DFT results

| compound | symmetry | method | E_form [eV per atom] |
|---|---|---|---|
| SrMgMnBi₂ | No. 164 | r²SCAN | -0.61 |
| Sc₃Hf₃FeGa₂ | No. 189 | GGA-PBE | -0.36 |
| CsKFe4O7 | P312 | r²SCAN | -1.69 |
| LiCr2O4 | Fd-3m | r²SCAN | -2.32 |
| Sr₃N₂(CN₂)₂ | No. 2 | r²SCAN | -0.85 |
| K₂Pd₃Se₄ | No. 69 | r²SCAN | -0.81 |
| KMn2O3 | Cmc21 | r2SCAN+U | -1.85 |
| CuCo₃S₄ | No. 121 | r2SCANh | -0.58 |
| InHf₂NbO₈ | No. 1 | r²SCAN | -3.11 |
| RbLaEuF₆ | No. 190 | r²SCAN | -4.00 |
| K₃NbO₂(O₂)₂ | No. 44 | r2SCAN+rVV10 | -1.80 |
| Ni2Te | R-3m | r2SCAN+rVV10 | -0.12 |